Simulation summary

* Ni2TiSiO6 [P-1]: r2SCAN+U ΔE_f -2.40 eV atom⁻¹
* CuSnCl3(01-15) slab [R-3c]: r2SCAN+rVV10 (remark: perhaps lowered by a distortion) E_surf 0.22 J/m2
* Rh2Si3Bi [R-3m]: DFT (r2SCAN) net magnetization 0.00 Bohr magnetons per atom
* CoAl2Si [Pnma]: DFT (r2SCAN) ΔE_f -0.28 eV atom⁻¹
* Mg5Si [Cmcm]: DFT (r2SCAN) cell volume per atom 22.0 A^3/atom
* Nb2Mn [I4/mcm]: DFT (r2SCAN) K_0 161 GPa
* Zn2InN [P3]: DFT (r2SCAN) net magnetization 0.00 Bohr magnetons per atom
* C28H2O10N28S4 [P-1]: HSE06+D3 calculated E_g^dir 1.72 eV, volumetric mass density 1.81 g/cm3, energy above the convex hull of competing phases 480 meV atom⁻¹
* Ni6MnFe2Si3O16 [R3m]: hybrid DFT (HSE06) ΔE_f -2.02 eV atom⁻¹
* YMgCu4 [F-43m]: revTPSS net magnetization 0.00 Bohr magnetons per atom
* Zr2SnO5 [P2_1/c]: r2SCAN+rVV10 calculated E_gap 1.11 eV
* Nb2Fe [P4/mmm]: DFT (r2SCAN) shear modulus 56 GPa, E 151 GPa
* RuOs2O6 [Pnnm]: DFT (r2SCAN) shear modulus 109 GPa, E 290 GPa
* Ga2B [P-1]: DFT (r2SCAN) volumetric mass density 5.35 g/cm3, energy above the convex hull of competing phases 79 meV atom⁻¹, energy of cohesion 3.88 eV atom⁻¹, total density of states (TDOS) at E_F 0.20 per eV per atom
* SrCdFe2O6 [R32]: DFT (r2SCAN) cell volume per atom 10.9 A^3/atom
* Heusler Co2FeGe: DFT (r2SCAN) energy released in the reaction with solid sulfur 0.82 eV per S atom, mass of S taken up in step 1 relative to initial sample mass 43.4 %